First-principles data

r2SCAN gives NbO5V in Cc (remark: doubtful: it includes the strain energy of another functional's geometry) a formation energy of -2.70 eV per atom.
SevenNet-0 (machine-learned potential) predicts that Sr2TiNbO6 in P4/mmm has a formation energy of -2.99 eV per atom.